{"formula": "SnSiGe₅C", "sg": "Pm", "xc": "r²SCAN", "volume [Å^3/atom]": 20.6}
{"formula": "Ni₂AuIn", "sg": "P4/mmm", "xc": "r²SCAN", "remark": "doubtful", "mean carrier speed at the Fermi energy [10⁵ m/s]": 4.012}
{"formula": "Mg₃Zn₃S₂Te₃Se", "sg": "Cm", "case": "uniaxial strain ∥ [010]: +2%", "xc": "N12-SX", "theoretical E_g^dir [eV]": 2.669}
{"formula": "CsGaH4", "sg": "F-43m", "xc": "GGA-PBEsol", "lowest optical-branch frequency at the BZ center (negative for an imaginary mode) [cm-1]": 75.96, "average ε_∞": 2.803, "direction-averaged n(0)": 1.674, "extraordinary minus ordinary refractive index": 0.000}
{"formula": "ordered Mg₀.₅Hg₀.₅GeAs₁.₅P₀.₅", "sg": "P1", "xc": "LDA", "volume [Å^3/atom]": 23.9}
{"formula": "PdAgZn₂", "sg": "Fm3̄m", "xc": "r²SCAN", "electron-phonon coupling parameter": 0.369, "average distance an electron travels between collisions at 300 K [nm]": 13.41}
{"formula": "MgHgZn2S4", "sg": "I-42m", "xc": "EV93", "theoretical E_g^dir [eV]": 2.236}
{"formula": "CaZnOS", "sg": "P63mc", "case": "-0.75% uniaxial strain along [11-20]", "xc": "GGA-PBEsol", "remark": "without LO-TO splitting", "ω_max(Γ) [cm-1]": 606}